Computed values

We ran r²SCAN on the (100) surface of Ti2TaMo6 in C2/m (7.7 Å film) and found that its mean nearest-neighbour (NN) spacing is 2.594 Å, its film thickness (nucleus to nucleus) is 6.182 Å and its minimum nearest-neighbour distance is 2.516 Å.
We ran r²SCAN on AuMgZn2 (100) in I4/mmm (thickness t = 8.1 Å) and found that its mean nearest-neighbour (NN) spacing is 2.697 Å, its film thickness (nucleus to nucleus) is 6.354 Å and its minimum nearest-neighbour distance is 2.652 Å.
When Au4Cu3InSn4 (100) in C2/m (thickness t = 19.9 Å) is calculated with r²SCAN, the mean nearest-neighbour (NN) spacing is 2.707 Å, the film thickness (nucleus to nucleus) is 18.03 Å and the minimum nearest-neighbour distance is 2.574 Å.
When RhSnSr (100) in P4/nmm (thickness t = 11.2 Å) is calculated with r²SCAN, the mean nearest-neighbour (NN) spacing is 2.766 Å, the film thickness (nucleus to nucleus) is 9.713 Å and the minimum nearest-neighbour distance is 2.569 Å.